First-principles data

LuPt<sub>5</sub>As [#123]
functional: PBEsol
remark: without LO-TO splitting
highest optical phonon frequency at Γ: 240 cm^-1

Hf4NbMoN6 [Amm2]
functional: PET-OMat-S (machine-learned potential)
remark: without LO-TO splitting
highest optical phonon frequency at Γ: 639 cm^-1

Ca2MgO3 [P-3m1]
functional: PBEsol
remark: without LO-TO splitting
highest optical phonon frequency at Γ: 557 cm^-1

Mg<sub>3</sub>CdHfO<sub>6</sub> [#160]
functional: PET-OMat-S (machine-learned potential)
remark: without LO-TO splitting
highest optical phonon frequency at Γ: 661 cm^-1

Hf<sub>3</sub>Te<sub>2</sub>Se [#155]
functional: PBEsol
remark: without LO-TO splitting
highest optical phonon frequency at Γ: 204 cm^-1

Gd<sub>3</sub>O [#182]
functional: SevenNet-l3i5 (machine-learned potential)
remark: without LO-TO splitting
highest optical phonon frequency at Γ: 186 cm^-1

Cs<sub>2</sub>TlBr<sub>3</sub> [#71]
functional: vdW-DF2
remark: without LO-TO splitting
highest optical phonon frequency at Γ: 97 cm^-1

MgZrPd [#189]
functional: SevenNet-l3i5 (machine-learned potential)
remark: without LO-TO splitting
highest optical phonon frequency at Γ: 270 cm^-1

Sr<sub>2</sub>CoAsO<sub>6</sub> [#87]
functional: PBEsol
remark: not the ground state; without LO-TO splitting
highest optical phonon frequency at Γ: 695 cm^-1

PdAg<sub>2</sub>Sn<sub>4</sub> [#166]
functional: PET-OMat-S (machine-learned potential)
remark: without LO-TO splitting
highest optical phonon frequency at Γ: 174 cm^-1

Mo<sub>2</sub>Re<sub>2</sub>FeCoGa<sub>2</sub> [#115]
functional: PET-OMat-S (machine-learned potential)
remark: without LO-TO splitting
highest optical phonon frequency at Γ: 243 cm^-1

ScCu<sub>2</sub>Ni<sub>2</sub>In [#115]
functional: PET-OMat-S (machine-learned potential)
remark: without LO-TO splitting
highest optical phonon frequency at Γ: 315 cm^-1

Mn2FeIr2CoGa2 [P-4m2]
functional: r2SCAN
remark: doubtful; without LO-TO splitting
highest optical phonon frequency at Γ: 268 cm^-1

CaMnAl<sub>6</sub> [#123]
functional: r2SCAN
remark: doubtful; without LO-TO splitting
highest optical phonon frequency at Γ: 385 cm^-1

COSe [#160], biaxially strained by +4.5% in the (10-10) plane
functional: r²SCAN+D3(BJ)
remark: without LO-TO splitting
highest optical phonon frequency at Γ: 2014 cm^-1

Pd<sub>7</sub>Ge [#225]
functional: GFN1-xTB (tight binding)
remark: without LO-TO splitting
highest optical phonon frequency at Γ: 211 cm^-1